{"formula": "low-cristobalite AlPO4", "sg": "C2221", "xc": "TPSS", "theoretical E_gap [eV]": 6.0, "observed": "AlPO4 (phase not stated): optical gap 8.1 eV"}
{"formula": "Ni₈SnGeSi₆", "sg": "Amm2", "xc": "DFT-r2SCAN", "calculated density [g/cm3]": 7.035, "average distance from each atom to its closest neighbor [Å]": 2.326, "unit cell dimension c [Å]": 9.536, "mean bond length at the Ge site for 10-fold coordination [Å]": 2.582, "mean bond length at the Sn site for 10-fold coordination [Å]": 2.649}
{"formula": "white tin (tin)", "case": "(001) facet, thickness t = 6.5 Å", "xc": "DFT-PBE", "electronic DOS in a window of about ±0.4 eV centered on the Fermi energy [states/eV per atom]": 0.548}
{"formula": "HfSeTe", "sg": "P3m1", "case": "atomically thin sheet, 3 layers thick", "xc": "PBE+D3(BJ)", "average distance from each atom to its closest neighbor [Å]": 2.734, "vertical height h between the lowest and highest atoms [Å]": 16.16, "mean interlayer distance [Å]": 6.391}